Simulation summary

Task: estimate the rev-vdW-DF2 result for surface decomposition of CF2CCHC(CF2)O* to CFCCHC(CF2)O* + F* on the Al termination of θ-CuAl2(001).
Answer: length of the breaking C-F bond in the transition state 1.56 Å, imaginary frequency of the transition state (magnitude, rigid slab) 101 cm^-1, total net Bader charge of the adsorbed species in the TS geometry -3.86 e and ZPE correction to Ea,fwd -0.02 eV

Task: estimate the rev-vdW-DF2 result for CF3CO(a) → CF2CO(a) + F(a) on the Ir(211) facet.
Answer: length of the breaking C-F bond in the transition state 2.07 Å, imaginary frequency of the transition state (magnitude, rigid slab) 288 cm^-1, total net Bader charge of the adsorbed species in the TS geometry -0.65 e and ZPE correction to Ea,fwd -0.07 eV

Task: estimate the rev-vdW-DF2 result for the reaction CF2O* → CFO* + F* on Rh(211).
Answer: length of the breaking C-F bond in the transition state 1.64 Å, imaginary frequency of the transition state (magnitude, rigid slab) 207 cm^-1, total net Bader charge of the adsorbed species in the TS geometry -0.72 e and ZPE correction to Ea,fwd -0.04 eV

Task: estimate the rev-vdW-DF2 result for loss of one F atom from adsorbed CH3F to the surface, forming CH3* and F*, on Al-terminated Al3Ti(110).
Answer: length of the breaking C-F bond in the transition state 1.88 Å, imaginary frequency of the transition state (magnitude, rigid slab) 488 cm^-1, total net Bader charge of the adsorbed species in the TS geometry -0.47 e and ZPE correction to Ea,fwd -0.10 eV

Q: What does rev-vdW-DF2 give for CFC(O)O(a) → CC(O)O(a) + F(a) on the Ru(0001) facet?
A: The length of the breaking C-F bond in the transition state is 1.88 Å, the imaginary frequency of the transition state (magnitude, rigid slab) is 325 cm^-1, the total net Bader charge of the adsorbed species in the TS geometry is -1.25 e and the ZPE correction to Ea,fwd is -0.05 eV.

Task: estimate the rev-vdW-DF2 result for CF3(a) → CF2(a) + F(a) on the Cu(111) facet.
Answer: length of the breaking C-F bond in the transition state 2.24 Å, imaginary frequency of the transition state (magnitude, rigid slab) 121 cm^-1, total net Bader charge of the adsorbed species in the TS geometry -0.70 e and ZPE correction to Ea,fwd -0.05 eV

Task: estimate the rev-vdW-DF2 result for CF3(a) → CF2(a) + F(a) on the Co(0001) facet.
Answer: length of the breaking C-F bond in the transition state 1.88 Å, imaginary frequency of the transition state (magnitude, rigid slab) 260 cm^-1, total net Bader charge of the adsorbed species in the TS geometry -0.65 e and ZPE correction to Ea,fwd -0.04 eV

Task: estimate the rev-vdW-DF2 result for loss of one F atom from adsorbed CH3F to the surface, forming CH3* and F*, on Si-terminated NiSi2(111) (remark: a structure isn't fully relaxed).
Answer: length of the breaking C-F bond in the transition state 1.85 Å, imaginary frequency of the transition state (magnitude, rigid slab) 406 cm^-1, total net Bader charge of the adsorbed species in the TS geometry -0.42 e and ZPE correction to Ea,fwd -0.09 eV

Q: What does rev-vdW-DF2 give for CH3F(ads) → CH3(ads) + F(ads) on Si-terminated PtSi(011) (axes b < a < c)?
A: The length of the breaking C-F bond in the transition state is 1.82 Å, the imaginary frequency of the transition state (magnitude, rigid slab) is 420 cm^-1, the total net Bader charge of the adsorbed species in the TS geometry is -0.34 e and the ZPE correction to Ea,fwd is -0.08 eV.

Task: estimate the rev-vdW-DF2 result for loss of one F atom from adsorbed CH3F to the surface, forming CH3* and F*, on Si-terminated TiSi2 (C54) (111).
Answer: length of the breaking C-F bond in the transition state 1.86 Å, imaginary frequency of the transition state (magnitude, rigid slab) 551 cm^-1, total net Bader charge of the adsorbed species in the TS geometry -0.41 e and ZPE correction to Ea,fwd -0.10 eV

Q: What does rev-vdW-DF2 give for CH3F(a) → CH3(a) + F(a) on the Mo(321) facet?
A: The length of the breaking C-F bond in the transition state is 1.67 Å, the imaginary frequency of the transition state (magnitude, rigid slab) is 479 cm^-1, the total net Bader charge of the adsorbed species in the TS geometry is -0.32 e and the ZPE correction to Ea,fwd is -0.10 eV.